{"formula": "excess Zn atom in non-crystalline TiN", "case": "geometry-optimized from the largest cavities, site average", "xc": "r²SCAN", "remark": "not checked against measurements; a learned potential made the glass", "E_sol (ref. bulk Zn) [eV]": 1.37}
{"formula": "cubic Al1 Ir1", "sg": "Pm-3m", "case": "O bound to the Ir vacancy, O neighbouring 4 Al and 1 Ir, vacancy creation included, O from H2O precursor giving off H2, Ir removed to its elemental phase", "xc": "RPBE on rescaled r²SCAN geometries", "remark": "not checked against measurements; the real crystal is probably full of vacancies, unlike this ideal one", "E_sol (no ZPE) [eV]": 1.66, "solution energy E_sol with r²SCAN ZPE [eV]": 1.44}
{"formula": "organosilicate glass (SiCOH) with one methyl group to each Si (modelled as Si22C22O33H66)", "case": "one Ar atom, at one cell's lowest site, centred 2.66 Å from the nearest atom of the undisturbed glass, closest contact Ar to H 2.77 Å", "xc": "r²SCAN+rVV10", "remark": "not checked against measurements; the glass is a bond-switching model", "solution energy (relative to the free gas, negative if bound) [eV]": -0.22, "ΔZPE of dissolution [eV]": 0.01}
{"formula": "an extra Ti atom in amorphous Ta2N", "case": "relaxed from the largest voids, mean over sites", "xc": "RPBE on r²SCAN geometries", "remark": "not checked against measurements; a learned potential made the glass; the glass settled further at some sites", "E_sol (ref. bulk Ti) [eV]": -0.67}
{"formula": "an extra Bi atom in organosilicate glass (SiCOH) with one methyl group to each Si", "case": "charge -1, Fermi level at mid-gap, mean over cells' lowest sites", "xc": "DD-PBE0 on r²SCAN geometries", "remark": "not checked against measurements; the glass is a bond-switching model", "solution energy relative to a free Bi atom [eV]": 2.55}
{"formula": "interstitial Mg atom in fluorinated silicate glass (SiOF) containing 7% F", "case": "total charge +2, EF halfway between the band edges, sample mean over cells with the metal at each cell's lowest-energy site", "xc": "r²SCAN", "remark": "not checked against measurements; the glass is a bond-switching model", "E_sol (ref. bulk Mg) [eV]": -0.04, "solution energy relative to a free Mg atom [eV]": -1.75}
{"formula": "AlN glass", "case": "one Ar atom, lowest-energy site in one cell, centered 1.99 Å from the nearest atom of the pristine glass, shortest contact Ar–N 2.60 Å", "xc": "r²SCAN on r²SCAN+rVV10 geometries", "remark": "not checked against measurements; a learned potential made the glass; bonds of the glass change", "solution energy (relative to the free gas, negative if bound) [eV]": 2.51}
{"formula": "an extra Zn atom in hydrogenated amorphous silicon nitride (SiN:H) with 20% H", "case": "charge +1, Fermi level at mid-gap, mean over cells' lowest sites", "xc": "r²SCAN", "remark": "not checked against measurements; the glass is a bond-switching model; the guest binds to a flaw of the glass in some cells", "E_sol (ref. bulk Zn) [eV]": 2.08, "solution energy relative to a free Zn atom [eV]": 0.60}
{"formula": "Si36N22C28H54 model of a-SiCN:H at 39 at% H", "case": "one NO molecule, lowest-energy site in one cell, centered 2.64 Å from the nearest atom of the pristine glass, shortest contact N–H 2.39 Å", "xc": "r²SCAN on r²SCAN+rVV10 geometries", "remark": "not checked against measurements; the glass is a bond-switching model; the search can miss sites where the gas takes an electron or reacts", "solution energy (relative to the free gas, negative if bound) [eV]": -0.12}
{"formula": "TiB2", "sg": "P6/mmm", "case": "Ni on B's site, rich limits set by the pure elements or spontaneous vacancies, ignoring other compounds", "xc": "r²SCAN", "remark": "not checked against measurements; may not be converged with the cell's size", "Ni impurity formation energy in the Ti-rich limit, referenced to bulk Ni [eV]": 1.26, "Ni impurity formation energy in the B-rich limit, referenced to bulk Ni [eV]": 2.95}
{"formula": "orthorhombic Ni1 Si1", "sg": "Pnma", "case": "P in an interstitial position (P_i), most stable site, P takes a site of Ni and pushes that atom out, P next to 3 Ni and 4 Si, host Ni displaced off the lattice sites, P taken from P2 gas", "xc": "PBEsol on rescaled r²SCAN geometries", "remark": "not checked against measurements", "E_sol (no ZPE) [eV]": 1.46, "solution energy E_sol with r²SCAN ZPE [eV]": 1.50}
{"formula": "Ti2N", "sg": "P42/mnm", "case": "Ru on N's site", "xc": "r²SCAN", "remark": "not checked against measurements", "heat of solution of ruthenium (references: bulk Ru, N2) [eV]": 7.19}
{"formula": "cubic N1 Zr1", "sg": "Fm-3m", "case": "N-site Co (CoN)", "xc": "r²SCAN", "remark": "not checked against measurements", "heat of solution of cobalt (references: bulk Co, N2) [eV]": 5.33}
{"formula": "amorphous SiOCN with 11% H (modelled as Si40O40N18C10H14)", "case": "one H2 molecule, at one cell's lowest site, centred 2.45 Å from the nearest atom of the undisturbed glass, closest contact H to H 2.42 Å", "xc": "rev-vdW-DF2 on r²SCAN+rVV10 geometries", "remark": "not checked against measurements; the glass is a bond-switching model", "solution energy (relative to the free gas, negative if bound) [eV]": -0.15}
{"formula": "hydrogenated amorphous silicon carbide (a-SiC:H, 42 at.% H, Si40C44H60 cell)", "case": "one HF molecule, most stable site in a single supercell, center 2.22 Å from the nearest unperturbed host atom, shortest guest–host distance d(H–H) = 1.45 Å", "xc": "r²SCAN+rVV10", "remark": "not checked against measurements; the glass is a bond-switching model", "solution energy (relative to the free gas, negative if bound) [eV]": -0.37, "ΔZPE of dissolution [eV]": 0.06}
{"formula": "TiSi", "sg": "Pnma", "case": "O trapped at a vacancy of Ti, O next to 1 Si and 2 Ti, including the vacancy's formation, O taken from O2 gas, removed Ti referred to the pure element", "xc": "r²SCAN+rVV10 on rescaled r²SCAN geometries", "remark": "not checked against measurements", "E_sol (no ZPE) [eV]": 1.08, "solution energy E_sol with r²SCAN ZPE [eV]": 1.10}
{"formula": "W2C", "sg": "P-31m", "case": "Co on W's site", "xc": "PBEsol on r²SCAN geometries", "remark": "not checked against measurements", "solution energy of Co relative to bulk Co and bulk W [eV]": 0.76}
{"formula": "NiAl", "sg": "Pm-3m", "case": "O trapped at a vacancy of Ni, O next to 4 Al and 1 Ni, including the vacancy's formation, O taken from O2 gas, removed Ni referred to the pure element", "xc": "PBEsol on rescaled r²SCAN geometries", "remark": "not checked against measurements", "E_sol (no ZPE) [eV]": -0.95, "solution energy E_sol with r²SCAN ZPE [eV]": -0.93}
{"formula": "p-OSG (SiCOH) with 2 CH3 per 3 Si (cell composition Si27C18O45H54)", "case": "one N2 molecule, lowest-energy site in one cell, centered 2.7 Å from the nearest atom of the pristine glass, shortest contact N–H 2.78 Å", "xc": "r²SCAN+rVV10", "remark": "not checked against measurements; the glass is a bond-switching model", "solution energy (relative to the free gas, negative if bound) [eV]": -0.21, "ΔZPE of dissolution [eV]": 0.02}
{"formula": "cubic Al3 Sc1", "sg": "Pm-3m", "case": "Sc-site Mo (MoSc), rich limits from the elemental reference phases or the onset of spontaneous vacancy formation, neglecting secondary compound phases", "xc": "PBEsol on r²SCAN geometries", "remark": "not checked against measurements", "Mo impurity formation energy in the Al-rich limit, referenced to bulk Mo [eV]": -0.21, "Mo impurity formation energy in the Sc-rich limit, referenced to bulk Mo [eV]": 1.68}
{"formula": "an extra Al atom in amorphous HfO2", "case": "charge +3, Fermi level at mid-gap, mean over cells' lowest sites", "xc": "PBEsol on r²SCAN geometries", "remark": "not checked against measurements; a learned potential made the glass; the glass settled further in some cells", "E_sol (ref. bulk Al) [eV]": -3.07, "solution energy relative to a free Al atom [eV]": -6.88}
{"formula": "amorphous hydrogenated silicon with 10 at.% hydrogen content (simulated as H12Si108)", "case": "one CO2 molecule, lowest-energy site in one cell, centered 2.8 Å from the nearest atom of the pristine glass, shortest contact O–Si 2.87 Å", "xc": "PBE0-D3(BJ) on r²SCAN+rVV10 geometries", "remark": "not checked against measurements; a learned potential made the glass; for the intact gas, which may also react with the glass", "solution energy (relative to the free gas, negative if bound) [eV]": 0.47}
{"formula": "cubic C1 Ti1", "sg": "Fm-3m", "case": "C-site Ag (AgC), rich limits from the elemental reference phases or the onset of spontaneous vacancy formation, neglecting secondary compound phases", "xc": "optB86b-vdW on r²SCAN geometries", "remark": "not checked against measurements", "Ag impurity formation energy in the Ti-rich limit, referenced to bulk Ag [eV]": 4.23, "Ag impurity formation energy in the C-rich limit, referenced to bulk Ag [eV]": 5.09}
{"formula": "a-SiOₓ (x = 1.75, Si40O70 model)", "case": "one H2 molecule, lowest-energy site in one cell, centered 3.07 Å from the nearest atom of the pristine glass, shortest contact H–O 2.85 Å", "xc": "r²SCAN+rVV10", "remark": "not checked against measurements; the glass is a bond-switching model", "solution energy (relative to the free gas, negative if bound) [eV]": -0.13, "ΔZPE of dissolution [eV]": 0.05}
{"formula": "tetragonal Al2 Cu1", "sg": "I4/mcm", "case": "Al-site Mg (MgAl)", "xc": "RPBE on r²SCAN geometries", "remark": "not checked against measurements", "solution energy of Mg relative to bulk Mg and bulk Al [eV]": 0.16}
{"formula": "an extra Cu atom in amorphous SiBCN with 8% H", "case": "charge +1, Fermi level at mid-gap, mean over cells' lowest sites", "xc": "r²SCAN+rVV10 on r²SCAN geometries", "remark": "not checked against measurements; the glass is a bond-switching model; the guest binds to a flaw of the glass in some cells; the glass settled further in some cells", "E_sol (ref. bulk Cu) [eV]": 0.70, "solution energy relative to a free Cu atom [eV]": -3.43}
{"formula": "tetragonal Mo1 Si2", "sg": "I4/mmm", "case": "Ru in an interstitial position (Ru_i)", "xc": "r²SCAN", "remark": "not checked against measurements; may not be converged with the cell's size", "dissolution energy of Ru, referenced to bulk Ru [eV]": 5.50}
{"formula": "hexagonal C1 W1", "sg": "P-6m2", "case": "W-site Ru (RuW), rich limits from the elemental reference phases or the onset of spontaneous vacancy formation, neglecting secondary compound phases", "xc": "optB86b-vdW on r²SCAN geometries", "remark": "not checked against measurements", "Ru impurity formation energy in the W-rich limit, referenced to bulk Ru [eV]": 1.22, "Ru impurity formation energy in the C-rich limit, referenced to bulk Ru [eV]": 0.73}
{"formula": "OSG network (SiCOH) of composition Si32C16O48H32 whose bridging units are 25% CH2", "case": "one NO molecule, lowest-energy site in one cell, centered 3.08 Å from the nearest atom of the pristine glass, shortest contact N–O 2.88 Å", "xc": "rev-vdW-DF2 on r²SCAN+rVV10 geometries", "remark": "not checked against measurements; the glass is a bond-switching model; the search can miss sites where the gas takes an electron or reacts", "solution energy (relative to the free gas, negative if bound) [eV]": -0.27}
{"formula": "interstitial Co atom in fluorinated silicate glass (SiOF) containing 7% F", "case": "total charge +2, EF halfway between the band edges, sample mean over cells with the metal at each cell's lowest-energy site", "xc": "r²SCAN+rVV10 on r²SCAN geometries", "remark": "not checked against measurements; the glass is a bond-switching model", "E_sol (ref. bulk Co) [eV]": 3.99, "solution energy relative to a free Co atom [eV]": -0.90}
{"formula": "SiO2 glass", "case": "one He atom, lowest-energy site in one cell, centered 3.05 Å from the nearest atom of the pristine glass, shortest contact He–O 3.06 Å", "xc": "r²SCAN+rVV10", "remark": "not checked against measurements; a learned potential made the glass", "solution energy (relative to the free gas, negative if bound) [eV]": -0.04, "ΔZPE of dissolution [eV]": 0.02}
{"formula": "hexagonal N6 Ta5", "sg": "P6_3/mcm", "case": "Cu in an interstitial position (Cu_i)", "xc": "r²SCAN", "remark": "not checked against measurements; the ideal crystal is unstable in this method", "dissolution energy of Cu, referenced to bulk Cu [eV]": 2.71}